First-principles data

crystal  symmetry  case  theory  remark  result
amorphous phase of InGaZnO4 (3 K/ps quench)  -  Ga atom (bonded to 4 O; 3.94 Å from the defect) at an O vacancy (charge 0; the missing O was bonded to 2 In and 1 Ga; nearest metals Ga at 1.5 Å, In at 1.8 Å, In at 2.4 Å, Zn at 3.2 Å and Zn at 3.2 Å)  DFT (r2SCAN)  not checked against measurements; a learned potential made the glass; with the core hole its sign may differ  initial-state ΔBE(Ga 1s) vs. the Ga mean in the defect-free film -0.51 eV; defect-induced initial-state shift in the Ga 1s binding energy of the same atom -0.01 eV
amorphous indium gallium zinc oxide with an atomic ratio of In:Ga:Zn = 1:3:6  -  random atom, no defects introduced  r²SCAN ΔSCF  not checked against measurements; a learned potential made the glass  mean core-level binding-energy shift ΔE_B of O 1s (3 sites bonded to 1 In and 3 Zn, zero at the O average of the defect-free film) -0.53 eV; Zn 2p XPS binding-energy shift from the element's mean in the defect-free film (8-site average) 0.06 eV; Zn 2p chemical shift with respect to the average Zn 2p binding energy in the defect-free film, lowest of 8 sites -0.37 eV; highest Zn 2p core-level shift among 8 sites, relative to the mean Zn 2p binding energy of the defect-free film 0.60 eV; 1σ scatter in ΔE_B(Zn 2p) over 8 sites 0.34 eV
wurtzite GaN with Zn on 18.8% of the cation sites and compensating vacancies on 6.25% of the N sites  -  stress-free, one quasi-random Ga39Zn9N45 cell  DFT (r2SCAN)  not checked against measurements  lattice parameter a 3.218 Å; unit-cell edge c 5.228 Å
gas-phase reaction Mn(guan)2 → Mn(guan) + guan  -  guan: N,N'-diisopropyl-2-dimethylamidoguanidinato  a collision-limit estimate on PBE0-D3(BJ)  not checked against measurements  log10 k_∞ (s⁻¹), upper bound, 200 °C -19.7; log10 k_∞ (s⁻¹), upper bound, 300 °C -12.5; log10 k_∞ (s⁻¹), upper bound, 400 °C -7.4
amorphous ZrO2 MIM capacitor with Pt(111) electrodes  -  Zr atom (bonded to 5 O at 2.01 to 2.46 Å and 1 Pt at 2.67 Å; 2.5 Å into the amorphous ZrO2 from the electrode's outer plane) in a stack  LAK ΔSCF on r²SCAN geometries  atoms' shifts narrowly missed their lab check; one small model of the interface; the oxide's binding energies are probably too high  shift in Zr 3d core-electron binding energy (CEBE) on going from ZrF4 gas (vacuum-level zero) to the solid (Fermi-level zero) -9.77 eV
amorphous In-Ga-Zn oxide (In:Ga:Zn = 1:3:2)  -  O atom (bonded to 2 Ga and 1 Zn; 3.24 Å from the defect) at an O vacancy holding one H (charge +1; as H on metal; the missing O was bonded to 1 In, 1 Ga and 1 Zn; nearest metals Zn at 1.8 Å, In at 2.2 Å, Ga at 2.7 Å, Zn at 3.3 Å and Zn at 3.7 Å)  LAK on r²SCAN geometries  such values missed their lab check; a learned potential made the glass  ¹⁷O QCC (C_Q) 4.47 MHz
gaseous HfCp2(NH2)  -  name: amidobis(cyclopentadienyl)hafnium  ωB97M-V without VV10//ωB97X-D3(BJ)  not checked against measurements  mean static electronic polarizability ⟨α⟩ 22.4 Å3
Si atom dissolved interstitially in amorphous Ti37Al27C36  -  relaxed from the largest voids, site-averaged  DFT (r2SCAN)  this method missed its lab check; a learned potential made the glass; single hops understate the barrier to diffusion  energy barrier of the most facile single hop 1.29 eV; solution energy at the saddle point of the lowest-barrier hop, relative to bulk Si 1.48 eV
low quartz (SiO2)  -  carbon-on-oxygen substitution adjacent to a boron-on-silicon substitution, charge -1, spin 1, about C1 symmetry, nucleus: Si with 3 O at 1.63 to 1.64 Å and 1 C at 1.78 Å, 1.78 Å from the atom with the most spin  DD-PBE0 on HSE06 geometries  -  Voronoi atomic spin population ρ 0.084 electrons
Si(111) terminated with one H per outermost Si atom  -  etch step (*Si)2SiF2 + HF(g) → (*Si)SiF3 + *SiH (HF breaking the Si-Si back bond; once the site has reacted with 1 HF), lateral cell area of 1.15 nm²  transition-state theory on RPBE//r²SCAN+rVV10  r2SCAN+rVV10 missed its lab check on barriers  log10(rate/s⁻¹) per free site, from the gas at 1 Torr and 25 °C -19.6; log10(rate/s⁻¹) per free site, from the gas at 1 Torr and 250 °C -10.1; log10(rate/s⁻¹) per free site, from the gas at 1 Torr and 600 °C -5.0
clean W(110)  -  full inhibitor layer of benzaldehyde (bound by benzaldehyde → C7H5O* + ½ H2), 2.0 molecules per nm² in a 1.48 nm² surface cell  r²SCAN+rVV10  -  work function (WF) 3.84 eV
Bi cluster with 3 atoms on Ta(110)  -  lowest-lying isomer found, unreacted with the support  DFT (PBEsol)  the same calculation in r2SCAN+rVV10 missed its lab check  binding energy per atom relative to isolated adatoms (positive = bound) 0.08 eV; energy cost of splitting off one atom as an isolated adatom 0.13 eV; average binding energy per atom of the supported cluster, free-atom reference (positive = bound) 4.50 eV
W on In's site with added H near the interface of amorphous Al2O3 on amorphous In3GaZn2O8  -  6.5 Å into the amorphous In3GaZn2O8 from interface 1  DFT (r2SCAN)  one site in one model; not checked against measurements  passivation reaction energy referenced to H2 molecules, with the Fermi level at mid-gap of amorphous In3GaZn2O8 (negative = exothermic) -0.76 eV
Cl-substituted NbSi2(10-12) (Si-terminated, one Si → Cl, site depth 0.4 Å)  -  off-site relaxation of Cl  BEEF-vdW on rescaled rev-vdW-DF2 geometries  the same calculation in rev-vdW-DF2 missed its lab check on pure metals  Cl-for-Si substitutional energy with μ(Cl) = E(HCl, gas) − ½E(H2, gas) and μ(Si) = E(solid Si) per atom -0.98 eV; segregation energy E_seg with respect to the same type of site at a depth of 4.1 Å (negative if this site is favoured) -4.09 eV
the aqueous cleavage of the Si-N bond of SiF2-NH in the ring SiF2NH(SiH2NH)2 (a cluster model of silicon nitride) by acid hydrolysis with H3O⁺  -  3 further explicit waters, etchant at 1 mol/L, associative path  ωB97M-V/C-PCM//B3LYP-D4  this method missed its lab check; the change with temperature is unreliable; ωB97M-V's Si-N barriers are far below those from measured etch rates  log10 of the pseudo-first-order Eyring rate constant per bond in s⁻¹ at 80 °C and 1 mol/L etchant 2.0; log10 of the pseudo-first-order Eyring rate constant per bond in s⁻¹ at 160 °C and 1 mol/L etchant 1.9
silicon (space group Fd-3m) with a substitutional tellurium concentration of 1.5×10²¹ atoms/cm³ (3.12 at.%)  -  periodically repeated neutral impurity with -43m point symmetry, at the pure host's r2SCAN lattice constants  DFT (r2SCAN)  not checked against measurements  average Te nearest-neighbor distance 2.652 Å; displacement of the Te atom from its ideal lattice site 0.00 Å; mean undoped-host bond length at the substitution site 2.357 Å
a 6-atom Mo cluster on bare CoSi2(111), ending in a Si-Co-Si trilayer  -  unreacted with the surface  RPBE  the same calculation in r2SCAN+rVV10 missed its lab check; a larger cell may hold a lower, longer shape; the flat form isn't level  energy of the heaped or upright form less the flat-lying form -0.21 eV
reaction MoH2Cp2* + H* → MoH2(Cp)* + CpH* on Si-terminated tetragonal MoSi2(112)  -  -  RPBE//rev-vdW-DF2  the path may rise further; only an estimate, as no saddle converged; further bonds break past the saddle  activation barrier with respect to the separately adsorbed reactants 1.96 eV
porous OSG (SiCOH) network of composition Si27C18O45H54 with three Si atoms for every two methyl groups  -  reaction Si-CH3 + NH3 → Si-NH2 + CH4 of one molecule with one Si-CH3 bond, at one 1.84 Å bond picked for a low transition state and for a low product, with the attacked Si bonded to 3 O and 1 C, and the leaving C to 3 H and 1 Si at angles of 111°, 111° and 111° to the bond  r²SCAN+rVV10  not checked against measurements; the glass is a bond-switching model  energy of the pre-reaction complex relative to the gas-phase molecule and the bare glass -0.39 eV
vapor-phase elimination of atomic H from CH2SH to give HSCH  -  parent molecule: sulfanylmethyl radical  r²SCAN-D4//ωB97X-D3(BJ)  not checked against measurements  bond strength (BDE, 0 K) 3.92 eV
gas-phase reaction Sn(OiPr)2 → Sn(OiPr) + OiPr  -  -  a collision-limit estimate on CCSD(T)//PBE0-D3(BJ)  not checked against measurements  log10 k_∞ (s⁻¹), upper bound, 200 °C -19.8; log10 k_∞ (s⁻¹), upper bound, 300 °C -12.9; log10 k_∞ (s⁻¹), upper bound, 400 °C -8.0
AlPt  P213  free-standing (100) slab, 2.93 nm thick,, 24 atomic planes, Al/Pt-terminated top and bottom, each cut 0.92 Å above the next Al/Pt plane, 300 K, J ∥ higher-σ in-plane <100> axis, site-projected within atomic spheres  DFT (r2SCAN)  -  G_layer/G_total (ballistic, layer 7 from the top, Al/Pt) 2.9 %; G_layer/G_total (ballistic, layer 8 from the top, Al/Pt) 3.0 %; G_layer/G_total (ballistic, layer 9 from the top, Al/Pt) 2.6 %; G_layer/G_total (ballistic, layer 10 from the top, Al/Pt) 2.9 %; G_layer/G_total (ballistic, layer 11 from the top, Al/Pt) 2.8 %; G_layer/G_total (ballistic, layer 12 from the top, Al/Pt) 2.6 %
amorphous In-Zn oxide (In:Zn = 2:1)  -  O atom (bonded to 4 In; 3.49 Å from the defect) at an O vacancy holding two H (charge +2; as one H on metal and a hydroxyl; the missing O was bonded to 4 In; nearest metals In at 2.1 Å, In at 2.2 Å, In at 2.7 Å, In at 3.1 Å and In at 3.5 Å)  HSE06 on r²SCAN geometries  such values missed their lab check; a learned potential made the glass  ¹⁷O QCC (C_Q) -2.35 MHz
beta-Si3N4  P63/m  oxygen interstitial, charge +1, spin 1/2, about C1 symmetry, nucleus: Si with 1 O at 1.66 Å and 3 N at 1.68 to 1.70 Å, 2.73 Å from the atom with the most spin  PBEsol on HSE06 geometries  the isotropic part lacks core polarization  isotropic hyperfine constant a(²⁹Si) -38.3 MHz; axial component b of the ²⁹Si hyperfine tensor (A∥ = a + 2b) -3.85 MHz